First-principles data

compound & space group & case & theory & volume [Å³/atom] \\
\hline
niobium disulphide & P-3m1 & - & LDA & 17.7 \\
MnZr$_6$Te$_2$ & P-62m & (10-10) plane strained biaxially by -3% & PET-OMat-S (machine-learned potential) & 20.7 \\